Simulation summary

DFT (PBEsol) predicts that orthorhombic Cr3Fe (Cmcm, No. 63) (-2.4% (001) biaxial strain, out-of-plane dimension fixed) has a spin polarisation near the Fermi level of 46.48 %, a largest spin moment on one atom of 0.942 μB, an energy relative to the unstrained cell of 27.05 meV/atom and a mean in-plane stress, positive in tension of -17.14 GPa.
M11-L gives tetragonal Mg2Sc2Au (I4/mmm, No. 139) a density of states within about 0.2 eV of the Fermi level of 0.781 states/eV per atom.
hybrid DFT (HSE06) predicts that Ni6Al5Sn (Cmmm) has a density of states within about 0.4 eV of the Fermi level of 0.271 states/eV per atom.
hybrid DFT (HSE06) predicts that orthorhombic Zr2Ga3 (Cmcm, No. 63) has a theoretical band gap of 0.00 eV.
DFT (PBEsol) predicts that tetragonal Ga2AsBi (I-42d, No. 122) (at 4.5 GPa) has a volume of 24.9 Å³/atom.
hybrid DFT (HSE06) predicts that orthorhombic AlGaSe3 (Pmm2, No. 25) has a volume of 25.6 Å³/atom.
HSE12s gives monoclinic Fe3Pt2Ni (C2/m, No. 12) (at 3 GPa) a density of states within about 0.2 eV of the Fermi level of 0.339 states/eV per atom, a spin polarisation near the Fermi level of -36.24 % and a largest spin moment on one atom of 3.526 μB.
PET-OMat-S (machine-learned potential) predicts that triclinic LiBaSbICl5 (P1, No. 1) has a bulk modulus of 20 GPa.
DFT-LDA predicts that trigonal YGeTaO6 (P312, No. 149) ((0001) in-plane biaxial strain of -1%) has an electron effective mass of 0.64 m_e.
SevenNet-0 (machine-learned potential) gives orthorhombic CrAg2 (Cmcm, No. 63) (remark: not the ground state) a shear modulus (Hill average) of 22.42 GPa, a Young's modulus (Hill average) of 61.14 GPa, a Poisson's ratio (Hill average) of 0.364, a longitudinal speed of sound in a polycrystal of 3.514 km/s, a transverse speed of sound in a polycrystal of 1.625 km/s and an elastic Debye temperature of 210.1 K.
DFT (PBEsol) gives BaTlO3 (Pm-3m) a formation energy of -1.41 eV/atom.
MEAM (force field) predicts that VPd5 (Cmmm) (remark: without LO-TO splitting) has a highest zone-center phonon of 249 cm-1.
DFT (r2SCAN) predicts that rhombohedral PtAuPb2 (R-3m, No. 166) has a formation energy of -0.10 eV/atom.
WC predicts that orthorhombic Pt6GeSi2 (Fmmm, No. 69) has a density of states within about 0.2 eV of the Fermi level of 0.262 states/eV per atom.
DFT (PBEsol) predicts that trigonal Zr4Mo2C3 (P3m1, No. 156) has a volume of 15.0 Å³/atom.
r2SCAN+D3(BJ) gives orthorhombic C7Br9N (Fdd2, No. 43) (remark: doubtful) an electron effective mass of 3.49 m_e.
optB88-vdW gives FeSbO4 (I41md) a largest spin moment on one atom of 3.830 μB.
rev-vdW-DF2 predicts that SrIrGe3 (I4mm) has a density of states within about 0.2 eV of the Fermi level of 0.335 states/eV per atom.
PET-OMat-S (machine-learned potential) gives hexagonal EuPd5 (P6/mmm, No. 191) a volume of 18.7 Å³/atom.
PET-OMat-S (machine-learned potential) gives cubic Fe3Sn (Pm-3n, No. 223) a shear modulus (Hill average) of 31.24 GPa, a Young's modulus (Hill average) of 85.98 GPa, an elastic constant C11 of 243.1 GPa, an elastic constant C12 of 52.04 GPa, an elastic constant C44 of 11.31 GPa and a Poisson's ratio (Hill average) of 0.376.
DFT (r2SCAN) predicts that tetragonal YFeSn (P4/nmm, No. 129) (fixed YFeGe cell) has a spin polarisation near the Fermi level of -41.69 % and a largest spin moment on one atom of 2.574 μB.
B1WC gives triclinic SnSeTe (P1, No. 1) a theoretical band gap of 0.69 eV.
DFT (PBEsol) gives tetragonal Lu2AsO2 (I4/mmm, No. 139) a formation energy of -2.68 eV/atom.
DFT-LDA gives cubic MnHfF6 (Fm-3m, No. 225) (spin arrangement: tetrahedral) a magnetic moment of 0.00 μB/atom.